DFT results

Q: What does rVV10 give for YSmO2Br2 (space group Imma, no. 74) (+1% (001) biaxial strain)?
A: The maximum local spin moment is 4.956 Bohr magnetons.

Task: estimate the HSE result for ordered Sn0.9Si0.1 (space group R3m, no. 160) (+1% (0001) biaxial strain).
Answer: computed band gap 0.0 eV

Task: estimate the LDA result for VScB4 (space group P6/mmm, no. 191).
Answer: formation energy -0.9 eV per atom

Q: What does HISS+SOC give for ordered BeSiP1.5Sb0.5 (space group C2, no. 5)?
A: The average electron effective mass is 0.29 mₑ.

Task: estimate the optB88-vdW result for Ti2ScMgN (space group P4/mmm, no. 123).
Answer: formation energy -0.8 eV per atom

Q: What does PET-OMat-S (machine-learned potential) give for GaMg2Ge (space group R3m)?
A: The formation energy is 0.0 eV per atom.

Q: What does GGA-PBEsol give for RuTiSr2O6 (space group I4/m, no. 87) (under an applied pressure of 10 GPa)?
A: The lowest optical phonon frequency at Γ (imaginary shown as negative) is 42.20 1/cm.

Task: estimate the GFN1-xTB (tight binding) result for AlIn5P4As2 (space group P3m1, no. 156) (+0.8% (0001) biaxial strain) (remark: without LO-TO splitting).
Answer: maximum zone-center phonon frequency (no LO-TO splitting) 405 1/cm

Q: What does PET-OMAD-S (machine-learned potential) give for Zn3Cd3S2Te4 (space group Cm, no. 8)?
A: The V/N is 28 Å³ per atom.

Q: What does HLE17 give for SnSi11 (space group P3m1, no. 156)?
A: The computed band gap is 0.5 eV.

Q: What does PET-OMAD-S (machine-learned potential) give for La4AsTe3 (space group Cmmm, no. 65) (remark: without LO-TO splitting)?
A: The maximum zone-center phonon frequency (no LO-TO splitting) is 156 1/cm.

Task: estimate the PET-OMat-S (machine-learned potential) result for PdNi5Ti2 (space group I4/mmm, no. 139).
Answer: V/N 12 Å³ per atom

Q: What does r²SCAN give for Cs2Rb2K3NaS4 (space group Fmm2) (remark: doubtful)?
A: The hole effective mass m_h* harmonically averaged over directions is 2.079 mₑ.

Q: What does HSE give for CrSi2 (space group Fddd) (+2% biaxial strain in the (001) plane)?
A: The computed lowest direct bandgap is 1.094 eV, the strain energy is 9.691 meV atom⁻¹ and the mean in-plane stress σ_∥ (positive = tensile) is 6.433 GPa.
In experiments on unstrained CrSi2 (P6222), the smallest direct gap is 0.67 eV (optical absorption).

Task: estimate the LAK result for AlZr2HfC4 (space group Pmmm, no. 47).
Answer: electronic density of states near the Fermi level (within about 0.2 eV) 0.392 states/eV per atom

Task: estimate the MACE-MPA-0 (machine-learned potential) result for AlYO2S (space group P4mm, no. 99).
Answer: V/N 15 Å³ per atom

Q: What does GGA-PBEsol give for InAgAu (space group P4/nmm, no. 129)?
A: The lowest optical phonon frequency at Γ (imaginary shown as negative) is 46.42 1/cm.

Task: estimate the r2SCAN+D3(BJ) result for GaSbSe4 (space group P-42c) (on the lattice of GaPSe4).
Answer: computed band gap 1.3 eV

Q: What does DD-PBE0 give for Ca2SeF2 (space group I4/mmm)?
A: The computed band gap is 4.4 eV.

Q: What does AM05 give for MgY2GeO6 (space group R-3) (remark: doubtful)?
A: The hole effective mass m_h* harmonically averaged over directions is 1.126 mₑ.

Task: estimate the r2SCAN+SOC result for Ga2SrSe2Te2 (space group Cccm, no. 66).
Answer: hole effective mass m_h* harmonically averaged over directions 0.648 mₑ

Task: estimate the EV93 result for SrBa2Cl6 (space group P-62m, no. 189).
Answer: ⟨ε_∞⟩ 3.061, n_avg (long-wavelength limit, mean over directions) 1.750 and extraordinary minus ordinary refractive index -0.029

Q: What does HSE give for open-framework Si (Si24) (space group Cmcm, no. 63)?
A: The computed band gap is 1.1 eV.
When it is measured, the band gap is 1.3 eV (open-framework Si24, quasidirect).

Task: estimate the GGA-PBEsol result for Y2O2Te (space group I4/mmm) (at 10 GPa).
Answer: lowest optical phonon frequency at Γ (imaginary shown as negative) 107.6 1/cm, Tr(κ_L)/3 at 300 K 13.54 W/(m K), basal-plane (⊥ c) lattice thermal conductivity at T = 300 K 16.13 W/(m K) and mean κ_lat of the monoisotopic crystal at T = 300 K 14.05 W/(m K)

Task: estimate the rVV10 result for NaTaOCl4 (space group C2) (-2.4% biaxial strain in the (100) plane).
Answer: V/N 22 Å³ per atom

Task: estimate the PET-OMat-S (machine-learned potential) result for AlW2Ti3 (space group P4/mmm, no. 123).
Answer: C44 42.21 GPa, polycrystalline Poisson's ratio ν (Hill average) 0.370, polycrystalline longitudinal sound velocity 4.732 km s⁻¹, polycrystalline transverse sound velocity 2.152 km s⁻¹ and Debye temperature (elastic) 285.4 K

Task: estimate the HISS result for In6AlAsSb6 (space group Imm2).
Answer: V/N 33 Å³ per atom

Q: What does BEEF-vdW give for Pt2YCa (space group C2, no. 5)?
A: The computed band gap is 0.0 eV.

Q: What does GGA-PBEsol give for Al2NP (space group P3m1, no. 156)?
A: The V/N is 15 Å³ per atom.

Task: estimate the HSE06+BSE result for t-NbLaO4 (remark: doubtful).
Answer: binding energy E_bind of the lowest momentum-direct exciton 0.868 eV, E_opt (first bright exciton) 5.098 eV and n(589 nm) with excitonic effects 2.170
Experimentally, NbLaO4 (fergusonite, C2/c) has a refractive index of 2.187 (single crystal, greatest principal value).

Q: What does evGW0@r2SCAN give for ScGa2AlN4 (space group Amm2)?
A: The computed band gap is 3.9 eV.

Q: What does HISS give for PbAl2S4 (space group I422)?
A: The B_0 is 45 GPa.